At the PET-OMat-S (machine-learned potential) level, In₂N₃Zr₅ (space group R-3m) shows an elastic modulus C44 of 81.48 GPa, an isotropic Poisson ratio (VRH) of 0.263, a longitudinal sound velocity v_l (polycrystalline) of 5.713 km/s, a polycrystalline shear wave velocity of 3.242 km/s and a Θ_D (elastic) of 421.2 K.